We ran ωB97X-D3(BJ) on the gas-phase protonolysis TS for SiFI₃ + HI → SiI₄ + HF (reaction path with spin multiplicity 1) and found that its magnitude of the imaginary frequency is 245 cm-1 and its total Hirshfeld charge on the first reactant's atoms is -0.01 e.

We ran ωB97X-D3(BJ) on the first-order saddle point along the gas-phase silylation pathway from RhCl(PF₃)₂ + SiHCl₃ to Rh(SiCl₃)(PF₃)₂ + HCl (step 2 of the 2-step singlet mechanism) and found that its magnitude of the imaginary frequency is 629 cm-1, its Rh-H distance (additional bond between the two reactants) is 1.61 Å, its Rh-H Mayer bond order (additional bond between the two reactants) is 0.57 and its total Hirshfeld charge on the first reactant's atoms is 0.15 e.

When the transition state of the gas-phase protolysis MoBr4 + HCOOH → Mo(HCOO)Br3 + HBr (triplet path) is calculated with ωB97X-D3(BJ), the magnitude of the imaginary frequency is 99 cm-1, the total Hirshfeld charge on the first reactant's atoms is 0.14 e and the net spin population on the first reactant's atoms is 1.93.

When the transition state of the gas-phase ligand exchange Ir(Me-amd)(CO)2 + AlH3 → IrH(CO)2 + AlH2(Me-amd) (singlet path, step 1 of 2; Me-amd: N,N'-dimethylacetamidinate) is calculated with ωB97X-D3(BJ), the magnitude of the imaginary frequency is 51 cm-1, the Ir-Al distance (additional bond between the two reactants) is 2.75 Å, the Ir-Al Mayer bond order (additional bond between the two reactants) is 0.19 and the total Hirshfeld charge on the first reactant's atoms is 0.18 e.